First-principles data

- InGaP2 in P3m1, (11-20) surface, 6.1 Å film: MACE-MPA-0 (machine-learned potential) surface energy σ 0.5 J m⁻²
- silver in R3̄m, (101̄1)-oriented surface, 12.3 Å slab: SCC-DFTB (tight binding) surface energy σ 1.1 J m⁻²; vs lab value: Ag (Fm-3m): mean surface energy = 1.14 J/m²
- Hg3S2Te in P3m1, (11-20) surface, 8.8 Å film: PET-MAD-S 1.6 (machine-learned potential) surface energy σ 0.1 J m⁻²
- copper diphosphide in P2₁/c, (001)-oriented surface, 6.8 Å slab: DFT-PBE (remark: doubtful: it includes the strain energy of another functional's geometry) surface energy σ 1.2 J m⁻²
- CoNiGeSi in P2₁/m, (001)-oriented surface, 17.6 Å slab: DFT-r2SCAN surface energy σ 1.8 J m⁻²
- MgZn₃O₄ (magnesium zinc oxide) in Amm2, (010)-oriented surface, 11.5 Å slab: rigid-ion Morse (force field) (remark: doubtful: the cell's symmetry or starting geometry may have kept it from a lower structure) surface energy σ 2.8 J m⁻²
- GaNbSi₂ (gallium niobium silicide) in P2₁, (001)-oriented surface, 10.0 Å slab: DFT-PBEsol surface energy σ 1.0 J m⁻²
- γ′-Ni3Al in Pm-3m, (111) surface, 6.1 Å film: optB88-vdW (remark: doubtful: it includes the strain energy of another functional's geometry) surface energy σ 2.2 J m⁻²